With transition-state theory on optB88-vdW//r2SCAN+rVV10 (no better than guessing on published processes), we obtain for the initial uptake of bis(ethylcyclopentadienyl)ruthenium with no inhibitor on Si0.5Ge0.5(100)-(2×1), with one H on each dimer atom versus methylated amorphous SiO2 (a model of SiOCH), with 2.8 Si-CH3 and 1.4 OH per nm² (precursor at 10 Pa) (remark: r2SCAN+rVV10 missed its lab check on sticking probabilities; first steps on ideal surfaces, not a film's selectivity; one patch of a glass that a learned potential made; the limits are for a further step that takes 1 s or no time; the slab may have a lower form; this approach missed its lab check on selectivity; uptake on SiOCH may be too high) a lower limit of [log10 R_uptake(H-terminated SiGe) − log10 R_uptake(SiOCH)] at 150 °C of -3.3 and a log10 relative uptake rate on H-terminated SiGe vs. SiOCH at 150 °C (upper limit) of 0.4.